First-principles data

* Zr4PtGa in P4/mcc: AM05 (remark: doubtful: it includes the strain energy of another functional's geometry) E_f -0.62 eV per atom
* calcium metatantalate (CaTa2O6) in C2/m: DFT-r2SCAN E_f -3.24 eV per atom
* BiInSb2Te6 in Pm: rev-vdW-DF2 E_f -0.18 eV per atom
* NOZr6 in P312: DFT (LDA) (remark: doubtful: it includes the strain energy of another functional's geometry) E_f -1.34 eV per atom